formula  case  method  remark  result
O in place of one Si atom in the top plane of the Si-terminated hexagonal MoSi2(10-11) surface  off-site relaxation of O  BEEF-vdW on rescaled rev-vdW-DF2 geometries  the same calculation in rev-vdW-DF2 missed its lab check on pure metals; metastable, as the impurity lies lower away from the site  O_Si defect formation energy with chemical potentials from gas-phase H2O minus H2 for O and the elemental solid for Si 0.34 eV; E_seg (vs. equivalent site 4.5 Å deep, negative when this site is preferred) -2.87 eV
the gas-phase dissociative electron attachment e⁻ + Se(NH2)2 → Se(NH2) + NH2⁻  -  r²SCAN-D4//ωB97X-D3(BJ)  not checked against measurements  minimum energy thermochemically required for the reaction at 0 K 1.61 eV
silanol-terminated SiO2 (α-cristobalite, (101) face) with 4.9 single ≡Si–OH sites per nm²  Sc atom (bonded to 11 C, and to O of the surface) of intact adsorbed ScCp3, coverage 0.61 × 10¹⁴ cm⁻²  PBEsol ΔSCF on r²SCAN+rVV10 geometries  its lab check passed, but had no case like this; partly dissociated, with a bond stretched by over 18%; its calibration, in a metal, may not carry over; less sure for a transition metal in a compound  scandium 2p3/2 ionisation energy referred to the adsorbate-free surface's vacuum level after calibration against a single measured line 404.85 eV
amorphous InGaZnO4 of low density (5.53 g/cm³)  O atom (neighbours Ga at 1.81 Å (which has 4 O), Zn at 1.92 Å (4 O), In at 2.17 Å (4 O); 3.32 Å from the defect) at an O vacancy (charge 0; the missing O was bonded to 2 In and 1 Ga; nearest metals In at 1.5 Å, Ga at 1.7 Å, In at 2.5 Å, Zn at 3.2 Å and In at 3.5 Å), 1 eV broadening, energy scale calibrated to ZnO's measured peak  LAK with a full core hole on r²SCAN geometries  such values missed their lab check; a learned potential made the glass  O K-edge absorption threshold (taken at a cross-section of 0.25 Mb) 532.06 eV; O K-edge XAS centroid (528–548 eV) 538.79 eV; O K-edge XAS peak position (1st of 3 peaks) 533.3 eV; position of the 2nd of 3 oxygen K-edge absorption peaks 538.5 eV; O K-edge XANES peak position (peak 3 of 3) 543.0 eV